monoclinic PrSBr [P2_1/c] | r2SCAN+rVV10 | average volume per atom: 29 Å3/atom
monoclinic La4RhPt [P2_1/m] | DFT-r2SCAN | density of states at the Fermi level: 1.00 per eV per atom
rhombohedral BiCrTe2 [R-3m] | r2SCAN+rVV10 | intraband plasma frequency: 4.24 eV | square root of the mean-square Fermi velocity: 8.56 ×10⁵ m/s | figure of merit ρ0λ: 24.4 ×10⁻¹⁶ Ω m² | minimum plasma energy ħω_p: 0.36 eV | maximum plasma frequency: 5.19 eV | electrical resistivity times electron mean free path (ρ·λ) for transport along the best axis: 16.3 ×10⁻¹⁶ Ω m²
YScZn [P4/nmm] | DFT-r2SCAN | shortest Sc–Zn distance: 2.77 Å | shortest Y–Zn distance: 2.81 Å
monoclinic La6Sn2BiSe3 [C2/m] | r2SCAN+rVV10 | enthalpy of formation: -1.7 eV/atom
monoclinic Pd4Au3Zn2 [C2/m] | DFT-r2SCAN | stiffness coefficient c46: -5.8 GPa
orthorhombic CaCu2Al3 [Cmcm] | DFT-r2SCAN | bare Drude plasma energy: 3.22 eV | minimum principal-axis bare plasma energy ħω_p,min: 2.29 eV | energy of the lowest plasmon mode: 13.50 eV | solar absorptance αs (opaque): 41 % | visible transmittance T_vis at a film thickness of 10 nm: 14 % | width of the hyperbolic frequency range: 0.00 eV
trigonal CdMn2Br6 [P-31m] | r2SCAN+U+rVV10 shifted to the HSE06 gap | direct absorption onset at α = 1 μm⁻¹: 4.69 eV | computed offset of the absorption onset above the band gap: 0.64 eV | direct absorption onset at α = 10 μm⁻¹: 5.04 eV | 589 nm absorption coefficient due to k-conserving transitions: 0.00 per μm | η_max of an ideal 0.5 μm thick solar cell (direct transitions only): 0.0 %